Calculated properties

Formula & Symmetry & Theory & Result \\
\hline
Cd4AsSe2I & I-42m & PET-OMat-S+D3(BJ) (machine-learned potential) & Hill-averaged shear modulus G_H 11.08 GPa; isotropic Young's modulus in the Voigt–Reuss–Hill (VRH) scheme 30.43 GPa; c11 47.32 GPa; c12 35.79 GPa; c13 35.21 GPa; c33 52.25 GPa \\
Nb5Bi & Cmmm & PET-MAD-S 1.6 (machine-learned potential) & Hill-averaged shear modulus G_H 42.82 GPa; isotropic Young's modulus in the Voigt–Reuss–Hill (VRH) scheme 116.8 GPa; ν_H 0.363; longitudinal sound velocity v_l (polycrystalline) 4.519 km/s; speed of sound (shear waves, polycrystal) 2.094 km/s; Debye temperature derived from elastic moduli 262.8 K \\
HfZrSe4 & P2/m & rev-vdW-DF2 & Hill-averaged shear modulus G_H 16.02 GPa; isotropic Young's modulus in the Voigt–Reuss–Hill (VRH) scheme 41.30 GPa; ΔE_mix vs. R-3m ZrSe2 and R-3m HfSe2 0.589 meV per atom; ν_H 0.289 \\
Co2Pt2Cu & Imm2 & SevenNet-0 (machine-learned potential) & Hill-averaged shear modulus G_H 51.91 GPa; isotropic Young's modulus in the Voigt–Reuss–Hill (VRH) scheme 141.2 GPa; ν_H 0.360; longitudinal sound velocity v_l (polycrystalline) 4.071 km/s; speed of sound (shear waves, polycrystal) 1.905 km/s; Debye temperature derived from elastic moduli 269.7 K \\
Mg3Ru2PtSn3 & P-62m & SevenNet-0 (machine-learned potential) & Hill-averaged shear modulus G_H 32.84 GPa; isotropic Young's modulus in the Voigt–Reuss–Hill (VRH) scheme 88.82 GPa; c11 166.3 GPa; c12 80.92 GPa; c13 80.70 GPa; c33 108.1 GPa \\
Y4PdCu2Zn & R-3m & SevenNet-l3i5 (machine-learned potential) & Hill-averaged shear modulus G_H 20.81 GPa; isotropic Young's modulus in the Voigt–Reuss–Hill (VRH) scheme 56.78 GPa; c11 96.38 GPa; c12 55.81 GPa; c13 55.52 GPa; c33 100.1 GPa \\
Cd4HgS2Te2Se & Cm & Stillinger-Weber (force field) & Hill-averaged shear modulus G_H 25.68 GPa; isotropic Young's modulus in the Voigt–Reuss–Hill (VRH) scheme 65.96 GPa; highest Γ-point phonon frequency of the simulation cell 352.9 1/cm; ΔE_mix vs. Cm Cd4HgS2Se3 and Cm Cd4HgS2Te3 -0.447 meV per atom; ν_H 0.284; longitudinal sound velocity v_l (polycrystalline) 3.756 km/s \\
In4AlP4Sb & Imm2 & PET-OMat-S (machine-learned potential) & Hill-averaged shear modulus G_H 27.29 GPa; isotropic Young's modulus in the Voigt–Reuss–Hill (VRH) scheme 70.54 GPa; ν_H 0.292; Vickers hardness (empirical model) 4.121 GPa; longitudinal sound velocity v_l (polycrystalline) 4.540 km/s; speed of sound (shear waves, polycrystal) 2.459 km/s \\
Ca4Cu3AgTe4F4 & I-42m & PET-MAD-S 1.6+D3(BJ) (machine-learned potential) & Hill-averaged shear modulus G_H 17.19 GPa; isotropic Young's modulus in the Voigt–Reuss–Hill (VRH) scheme 47.21 GPa; highest Γ-point phonon frequency of the simulation cell 310.2 1/cm; ΔE_mix vs. P4/nmm CaCuTeF and P4/nmm CaAgTeF 14.83 meV per atom; ν_H 0.373; longitudinal sound velocity v_l (polycrystalline) 3.864 km/s \\
V6Mo & R-3 & MACE-MPA-0 (machine-learned potential) & Hill-averaged shear modulus G_H 37.58 GPa; isotropic Young's modulus in the Voigt–Reuss–Hill (VRH) scheme 105.9 GPa; c11 239.2 GPa; c12 167.0 GPa; c13 172.1 GPa; c33 235.9 GPa \\
Zn3RuOs2F18 & P3 & SevenNet-0 (machine-learned potential) & Hill-averaged shear modulus G_H 13.37 GPa; isotropic Young's modulus in the Voigt–Reuss–Hill (VRH) scheme 32.52 GPa; c11 30.70 GPa; c12 4.62 GPa; c13 15.88 GPa; c33 51.55 GPa \\
Pd5Sn & R32 & PET-MAD-S 1.6 (machine-learned potential) & Hill-averaged shear modulus G_H 38.52 GPa; isotropic Young's modulus in the Voigt–Reuss–Hill (VRH) scheme 106.5 GPa; c11 213.1 GPa; c12 132.2 GPa; c13 107.2 GPa; c33 232.9 GPa \\
NiAgIn2 & Imm2 & PET-OMat-S (machine-learned potential) & Hill-averaged shear modulus G_H 29.45 GPa; isotropic Young's modulus in the Voigt–Reuss–Hill (VRH) scheme 77.46 GPa; ν_H 0.315; longitudinal sound velocity v_l (polycrystalline) 3.578 km/s; speed of sound (shear waves, polycrystal) 1.859 km/s; Debye temperature derived from elastic moduli 230.9 K \\
W2PtAl3 & R-3m & MACE-MPA-0 (machine-learned potential) & Hill-averaged shear modulus G_H 62.63 GPa; isotropic Young's modulus in the Voigt–Reuss–Hill (VRH) scheme 174.6 GPa; c11 346.3 GPa; c12 259.3 GPa; c13 216.3 GPa; c33 400.4 GPa \\
Co3PdNi6 & P21/m & MACE-MPA-0 (machine-learned potential) & Hill-averaged shear modulus G_H 98.02 GPa; isotropic Young's modulus in the Voigt–Reuss–Hill (VRH) scheme 254.3 GPa; ν_H 0.297; longitudinal sound velocity v_l (polycrystalline) 6.077 km/s; speed of sound (shear waves, polycrystal) 3.263 km/s; Debye temperature derived from elastic moduli 481.1 K \\
MgAlGaSnAs4 & I-4 & SevenNet-l3i5+D3(BJ) (machine-learned potential) & Hill-averaged shear modulus G_H 18.61 GPa; isotropic Young's modulus in the Voigt–Reuss–Hill (VRH) scheme 50.52 GPa; highest Γ-point phonon frequency of the simulation cell 323.5 1/cm; ΔE_mix vs. I-42m MgGa2SnAs4 and I-42m MgAl2SnAs4 -1.740 meV per atom; ν_H 0.358; longitudinal sound velocity v_l (polycrystalline) 4.344 km/s \\